Simulation summary

Compound & Symmetry & Method & Remark & Result \\
\hline
tetragonal PdLaGe2Si & I4mm & MACE-MPA-0 (machine-learned potential) & - & shear modulus (Hill average) 38.13 GPa; Young's modulus (Hill average) 100.4 GPa; elastic constant C11 134.8 GPa; elastic constant C12 63.43 GPa; elastic constant C13 69.62 GPa; elastic constant C33 145.0 GPa \\
rhombohedral Ga2Mg3O6 & R3m & PBEsol & - & shear modulus (Hill average) 47.40 GPa; Young's modulus (Hill average) 128.7 GPa; elastic constant C11 220.8 GPa; elastic constant C12 146.0 GPa; elastic constant C13 94.67 GPa \\
Cd4HgSeTe4 & I-4m2 & PET-OMAD-S (machine-learned potential) & - & shear modulus (Hill average) 12.95 GPa; Young's modulus (Hill average) 35.22 GPa; elastic constant C11 63.16 GPa; elastic constant C12 25.10 GPa; elastic constant C13 36.77 GPa; elastic constant C33 51.75 GPa \\
RbLi2PBr6 & R-3 & PET-OMAD-S (machine-learned potential) & - & shear modulus (Hill average) 7.37 GPa; Young's modulus (Hill average) 18.72 GPa; elastic constant C11 32.37 GPa; elastic constant C12 9.72 GPa; elastic constant C13 5.79 GPa; elastic constant C33 19.79 GPa \\
CoPt2NiAl4 & Cmmm & PET-OMat-S (machine-learned potential) & - & shear modulus (Hill average) 45.61 GPa; Young's modulus (Hill average) 125.8 GPa; Poisson's ratio (Hill average) 0.379; longitudinal speed of sound in a polycrystal 4.926 km/s; transverse speed of sound in a polycrystal 2.178 km/s; elastic Debye temperature 309.0 K \\
orthorhombic SnIn5 & Cmmm & PET-OMAD-S (machine-learned potential) & - & shear modulus (Hill average) 5.42 GPa; Young's modulus (Hill average) 15.59 GPa; Poisson's ratio (Hill average) 0.439; longitudinal speed of sound in a polycrystal 2.586 km/s; transverse speed of sound in a polycrystal 0.854 km/s; elastic Debye temperature 97.90 K \\
tetragonal Al3AgP2Se2 & P-4m2 & PBEsol & - & shear modulus (Hill average) 27.37 GPa; Young's modulus (Hill average) 72.99 GPa; elastic constant C11 121.8 GPa; elastic constant C12 35.92 GPa; elastic constant C13 59.52 GPa \\
rhombohedral In2SrP2 & R-3m & PET-OMat-S (machine-learned potential) & - & shear modulus (Hill average) 28.31 GPa; Young's modulus (Hill average) 71.44 GPa; elastic constant C11 97.52 GPa; elastic constant C12 21.43 GPa; elastic constant C13 29.64 GPa; elastic constant C33 93.18 GPa \\
orthorhombic Sn3Al3Fe4Mn2 & Imm2 & MACE-MPA-0 (machine-learned potential) & - & shear modulus (Hill average) 44.77 GPa; Young's modulus (Hill average) 116.1 GPa; highest zone-centre vibration of the computed cell 273.4 cm⁻¹; energy of mixing from MnFe2Sn3 and MnFe2Al3 in the Cmmm structure 33.92 meV/atom; Poisson's ratio (Hill average) 0.296; longitudinal speed of sound in a polycrystal 4.945 km/s \\
KRbSe & F-43m & SevenNet-0 (machine-learned potential) & - & shear modulus (Hill average) 5.71 GPa; Young's modulus (Hill average) 15.25 GPa; elastic constant C11 26.13 GPa; elastic constant C12 10.16 GPa; elastic constant C44 4.54 GPa; Poisson's ratio (Hill average) 0.336 \\
Au3NbSe4 & P-43m & PET-MAD-S 1.6 (machine-learned potential) & - & shear modulus (Hill average) 20.77 GPa; Young's modulus (Hill average) 53.88 GPa; elastic constant C11 97.51 GPa; elastic constant C12 17.61 GPa; elastic constant C44 12.97 GPa; Poisson's ratio (Hill average) 0.297 \\
SrSe3 & P-421m & PBEsol & - & shear modulus (Hill average) 26.51 GPa; Young's modulus (Hill average) 65.37 GPa; elastic constant C11 69.56 GPa; elastic constant C12 39.79 GPa; elastic constant C13 19.67 GPa \\
tetragonal HgFe2Y3 & P4/mmm & HISS & not the ground state; doubtful & shear modulus (Hill average) 36.14 GPa; Young's modulus (Hill average) 91.17 GPa; elastic constant C11 91.63 GPa; elastic constant C12 51.74 GPa; elastic constant C13 48.56 GPa; elastic constant C33 92.24 GPa \\
cubic RhIr6Ti & Fm-3m & PET-OMat-S (machine-learned potential) & - & shear modulus (Hill average) 173.7 GPa; Young's modulus (Hill average) 436.5 GPa; elastic constant C11 465.0 GPa; elastic constant C12 215.6 GPa; elastic constant C44 216.9 GPa; Poisson's ratio (Hill average) 0.257 \\
tetragonal B3N2P & I-4m2 & PET-MAD-S 1.6 (machine-learned potential) & - & shear modulus (Hill average) 210.3 GPa; Young's modulus (Hill average) 493.6 GPa; elastic constant C11 423.1 GPa; elastic constant C12 72.79 GPa; elastic constant C13 200.3 GPa; elastic constant C33 559.3 GPa \\
tetragonal Cu3PS4 & I-42m & PET-OMAD-S (machine-learned potential) & - & shear modulus (Hill average) 34.22 GPa; Young's modulus (Hill average) 91.46 GPa; elastic constant C11 121.4 GPa; elastic constant C12 78.11 GPa; elastic constant C13 79.83 GPa; elastic constant C33 119.7 GPa \\
orthorhombic Al2Hf & Cmmm & SevenNet-l3i5 (machine-learned potential) & - & shear modulus (Hill average) 38.82 GPa; Young's modulus (Hill average) 104.7 GPa; Poisson's ratio (Hill average) 0.348; longitudinal speed of sound in a polycrystal 4.802 km/s; transverse speed of sound in a polycrystal 2.318 km/s; elastic Debye temperature 297.0 K \\
hexagonal VHfCN & P-6m2 & PBEsol & - & shear modulus (Hill average) 161.1 GPa; Young's modulus (Hill average) 406.5 GPa; elastic constant C11 517.9 GPa; elastic constant C12 166.2 GPa; elastic constant C13 152.1 GPa; elastic constant C33 580.4 GPa \\
BaCuBiTe3 & P21/m & PET-OMat-S (machine-learned potential) & - & shear modulus (Hill average) 15.16 GPa; Young's modulus (Hill average) 38.53 GPa; Poisson's ratio (Hill average) 0.271; longitudinal speed of sound in a polycrystal 2.757 km/s; transverse speed of sound in a polycrystal 1.547 km/s; elastic Debye temperature 157.2 K \\
monoclinic AgCuSi2N2O2 & Pm & MACE-MPA-0 (machine-learned potential) & - & shear modulus (Hill average) 51.61 GPa; Young's modulus (Hill average) 136.4 GPa; Poisson's ratio (Hill average) 0.322; longitudinal speed of sound in a polycrystal 6.683 km/s; transverse speed of sound in a polycrystal 3.424 km/s; elastic Debye temperature 478.8 K \\
cubic Zr4CP3 & Pm-3m & PET-OMAD-S (machine-learned potential) & - & shear modulus (Hill average) 73.94 GPa; Young's modulus (Hill average) 189.3 GPa; highest zone-centre vibration of the computed cell 394.7 cm⁻¹; Poisson's ratio (Hill average) 0.280; longitudinal speed of sound in a polycrystal 6.432 km/s; transverse speed of sound in a polycrystal 3.555 km/s \\
monoclinic Sc3Na2CsSe6 & Cm & PET-OMat-S (machine-learned potential) & - & shear modulus (Hill average) 17.90 GPa; Young's modulus (Hill average) 46.50 GPa; Poisson's ratio (Hill average) 0.299; longitudinal speed of sound in a polycrystal 3.892 km/s; transverse speed of sound in a polycrystal 2.085 km/s; elastic Debye temperature 232.6 K \\
rhombohedral CsSbTe2 & R-3m & PET-OMAD-S+D3(BJ) (machine-learned potential) & - & shear modulus (Hill average) 15.67 GPa; Young's modulus (Hill average) 40.44 GPa; elastic constant C11 51.74 GPa; elastic constant C12 16.95 GPa; elastic constant C13 24.16 GPa; elastic constant C33 56.97 GPa \\
orthorhombic In4PtIrSr2 & Amm2 & PET-OMat-S (machine-learned potential) & - & shear modulus (Hill average) 22.88 GPa; Young's modulus (Hill average) 59.65 GPa; Poisson's ratio (Hill average) 0.303; longitudinal speed of sound in a polycrystal 3.094 km/s; transverse speed of sound in a polycrystal 1.643 km/s; elastic Debye temperature 186.9 K \\
In4GaAs4Sb & I-4m2 & PET-OMAD-S (machine-learned potential) & - & shear modulus (Hill average) 24.03 GPa; Young's modulus (Hill average) 62.51 GPa; elastic constant C11 89.22 GPa; elastic constant C12 25.91 GPa; elastic constant C13 42.03 GPa; elastic constant C33 71.76 GPa \\
orthorhombic Pt3BaO6 & Cmmm & PET-OMAD-S (machine-learned potential) & - & shear modulus (Hill average) 56.09 GPa; Young's modulus (Hill average) 152.8 GPa; Poisson's ratio (Hill average) 0.362; longitudinal speed of sound in a polycrystal 4.937 km/s; transverse speed of sound in a polycrystal 2.295 km/s; elastic Debye temperature 329.3 K \\
YAu5 & P-62m & PBEsol & - & shear modulus (Hill average) 26.02 GPa; Young's modulus (Hill average) 73.42 GPa; elastic constant C11 184.5 GPa; elastic constant C12 133.9 GPa; elastic constant C13 103.1 GPa; elastic constant C33 188.8 GPa \\
orthorhombic Ir2NbZr2 & Immm & PBEsol & - & shear modulus (Hill average) 49.29 GPa; Young's modulus (Hill average) 136.3 GPa; Poisson's ratio (Hill average) 0.383; longitudinal speed of sound in a polycrystal 4.710 km/s; transverse speed of sound in a polycrystal 2.054 km/s; elastic Debye temperature 259.9 K \\
ScZn3GaSe6 & R3m & PBEsol & - & shear modulus (Hill average) 21.29 GPa; Young's modulus (Hill average) 56.61 GPa; elastic constant C11 92.00 GPa; elastic constant C12 43.83 GPa; elastic constant C13 34.77 GPa; elastic constant C33 89.09 GPa \\
orthorhombic Ga2Al2P2AsSb & Pmm2 & GFN1-xTB (tight binding) & - & shear modulus (Hill average) 30.89 GPa; Young's modulus (Hill average) 80.32 GPa; highest zone-centre vibration of the computed cell 393.1 cm⁻¹; energy of mixing from Ga4P2AsSb and Al4P2AsSb in the Pmm2 structure -38.40 meV/atom; Poisson's ratio (Hill average) 0.300; Vickers hardness (empirical estimate) 4.664 GPa \\
ZrPb2S5Se & P3m1 & rVV10 & - & shear modulus (Hill average) 11.87 GPa; Young's modulus (Hill average) 32.02 GPa; elastic constant C11 89.66 GPa; elastic constant C12 26.76 GPa; elastic constant C13 24.09 GPa; elastic constant C33 31.85 GPa \\
rhombohedral Al2BiLaO6 & R3 & MACE-MPA-0 (machine-learned potential) & - & shear modulus (Hill average) 91.13 GPa; Young's modulus (Hill average) 228.4 GPa; elastic constant C11 312.7 GPa; elastic constant C12 115.0 GPa; elastic constant C13 65.76 GPa; elastic constant C33 280.0 GPa \\